First-principles data

formula  symmetry  system  method  remark  result
AlCo  No. 221  O trapped at a vacancy of Co  PBEsol on rescaled r2SCAN geometries  not checked against measurements; run without spin, though r2SCAN would give the crystal moments  log₁₀ cv for 50% O trapping at 100 °C (cv in vacancies per host atom) -26.1; log₁₀ cv for 50% O trapping at 400 °C (cv in vacancies per host atom) -14.6; log₁₀ cv for 50% O trapping at 800 °C (cv in vacancies per host atom) -9.2
monoclinic β polymorph of Ga2O3 (C2/m) with Ga-site Zr doping (site fraction 8.33%, dopant density 3.2×10²¹/cm³)  -  periodic array of neutral dopants, site beside 6 O, at the undoped r2SCAN lattice, no spin-orbit coupling  LAK on r2SCAN geometries  not checked against measurements  valence-band shift ΔEv relative to the undoped crystal, aligned at the host cores -0.146 eV; fraction of spectral weight preserved at the valence band edge 91 %; fraction of the valence band edge state on zirconium 0.2 %; host-core-aligned shift of the conduction band minimum (CBM) with doping 0.141 eV; CBM spectral weight 91 %; fraction of the conduction band edge state on zirconium 1.9 %